compound; system; method; remark; minimum adsorbate–surface N–Si distance [angstrom]; longest nitrogen-hydrogen bond length in the adsorbate [angstrom]
NH3 adsorbed on Ru/Si-terminated CsCl-type RuSi(110) precovered with 6.2 N per nm²; periodic surface cell of 0.97 square nanometres; rev-vdW-DF2; the surface itself rearranges; 1.93; 1.05